Simulation summary

[r2SCAN+D3(BJ)] monoclinic BiSeCl (#11): polycrystalline shear modulus in the Voigt-Reuss-Hill approximation = 10.98 GPa, Hill Young's modulus EH = 28.00 GPa, isotropic Poisson ratio (VRH) = 0.275
[HSE] orthorhombic Cs2AuAs (#63): polycrystalline shear modulus in the Voigt-Reuss-Hill approximation = 4.89 GPa, Hill Young's modulus EH = 13.41 GPa, isotropic Poisson ratio (VRH) = 0.371, polycrystalline P-wave velocity = 2.009 km s⁻¹, transverse acoustic velocity vT in polycrystalline form = 0.909 km s⁻¹, θD from the mean sound velocity = 91.01 K
[SevenNet-0 (machine-learned potential)] orthorhombic PdPt5NiSn (#47): polycrystalline shear modulus in the Voigt-Reuss-Hill approximation = 43.93 GPa, Hill Young's modulus EH = 122.9 GPa, maximum zone-centre vibrational frequency of the computational cell = 157.0 cm^-1, isotropic Poisson ratio (VRH) = 0.399, polycrystalline P-wave velocity = 3.956 km s⁻¹, transverse acoustic velocity vT in polycrystalline form = 1.622 km s⁻¹
[PET-MAD-S 1.6 (machine-learned potential)] monoclinic Pt5S4 (#14): polycrystalline shear modulus in the Voigt-Reuss-Hill approximation = 65.23 GPa, Hill Young's modulus EH = 171.4 GPa, maximum zone-centre vibrational frequency of the computational cell = 380.4 cm^-1, isotropic Poisson ratio (VRH) = 0.314, polycrystalline P-wave velocity = 4.464 km s⁻¹, transverse acoustic velocity vT in polycrystalline form = 2.326 km s⁻¹